compound  space group  system  method  calculated electronic band gap [eV]
GaAlN2  P-4m2  +1.6% biaxial strain in the (001) plane, other dimensions held  DFT-r2SCAN  3.0